1. lithium zinc selenide (Li2ZnSe2) [P-4m2, #115]: derived from HSE06, and from the study of doping limits (r2SCAN+rVV10, against HSE06's band edges) span between the two doping limits 1.44 eV
2. Ga2O3 [Pbcn]: derived from HSE06, and from the study of doping limits (r2SCAN, against HSE06's band edges) span between the two doping limits 3.11 eV
3. Ca4PrTb3Al4Te16 [P1, #1]: derived from HSE06, and from the study of doping limits (r2SCAN+rVV10, against HSE06's band edges) span between the two doping limits 0.02 eV
4. Li6ZnGeSi2Te2Se8 [P21, #4]: derived from HSE06, and from the study of doping limits (r2SCAN+rVV10, against HSE06's band edges) span between the two doping limits 0.76 eV
5. CsGaSb4Si2Se12 [Cc, #9]: derived from HSE06, and from the study of doping limits (r2SCAN+rVV10, against HSE06's band edges) span between the two doping limits 0.55 eV
6. LiGa5S8 [C2]: derived from HSE06, and from the study of doping limits (r2SCAN+rVV10, against HSE06's band edges) span between the two doping limits 1.28 eV
7. Ga2SeO6 [P42/mnm, #136]: derived from HSE06, and from the study of doping limits (r2SCAN, against HSE06's band edges) span between the two doping limits 2.07 eV
8. MgSc8(SH)6Se2S8 [C2]: derived from HSE06, and from the study of doping limits (r2SCAN, against HSE06's band edges) span between the two doping limits 0.53 eV
9. Li3Y4AgSe2S6 [R-3m]: derived from HSE06, and from the study of doping limits (r2SCAN, against HSE06's band edges) span between the two doping limits 0.14 eV
10. Cu4Al20TeS31 [R3m]: derived from HSE06, and from the study of doping limits (r2SCAN+rVV10, against HSE06's band edges) span between the two doping limits 0.78 eV
11. SrSmInSeS3 [Pnma, #62]: derived from HSE06, and from the study of doping limits (r2SCAN+rVV10, against HSE06's band edges) span between the two doping limits 1.21 eV
12. RbSiTe2 [Fmm2, #42]: derived from HSE06, and from the study of doping limits (r2SCAN, against HSE06's band edges) span between the two doping limits 0.89 eV
13. Li3GaGeSe5 [Cc, #9]: derived from HSE06, and from the study of doping limits (r2SCAN+rVV10, against HSE06's band edges) span between the two doping limits 0.94 eV
14. Li4Mg4Ge3Se12 [Pc, #7]: derived from HSE06, and from the study of doping limits (r2SCAN, against HSE06's band edges) span between the two doping limits 0.49 eV
15. calcium aluminum tin nitride (CaAlSnN3) [Cc, #9]: derived from HSE06, and from the study of doping limits (r2SCAN, against HSE06's band edges) span between the two doping limits 1.04 eV
16. thallium strontium oxide (Tl2SrO2) [R-3m, #166]: derived from HSE06, and from the study of doping limits (r2SCAN+rVV10, against HSE06's band edges) span between the two doping limits 1.85 eV
17. Ag4Hg4V3O12(AsO4) [C2, #5]: derived from HSE06, and from the study of doping limits (r2SCAN, against HSE06's band edges) span between the two doping limits 0.57 eV
18. MgGa2TeSe3 [P1]: derived from HSE06, and from the study of doping limits (r2SCAN+rVV10, against HSE06's band edges) span between the two doping limits 0.92 eV
19. MgSi2B12 [Cm]: derived from HSE06, and from the study of doping limits (r2SCAN, against HSE06's band edges) span between the two doping limits 0.33 eV
20. In6Al29P36H3 [P3m1, #156]: derived from HSE06, and from the study of doping limits (r2SCAN, against HSE06's band edges) span between the two doping limits 0.58 eV
21. Ga3AsS3 [Pmn21, #31]: derived from HSE06, and from the study of doping limits (r2SCAN+rVV10, against HSE06's band edges) span between the two doping limits 0.87 eV
22. Cu5Al25TeS39 [P1, #1]: derived from HSE06, and from the study of doping limits (r2SCAN+rVV10, against HSE06's band edges) span between the two doping limits 0.98 eV
23. lutetium silver scandium sulfide (LuAg4Sc3S8) [P3m1, #156]: derived from HSE06, and from the study of doping limits (r2SCAN, against HSE06's band edges) span between the two doping limits 0.52 eV
24. Li6Mg6In6Te17Se [P1, #1]: derived from HSE06, and from the study of doping limits (r2SCAN, against HSE06's band edges) span between the two doping limits 0.62 eV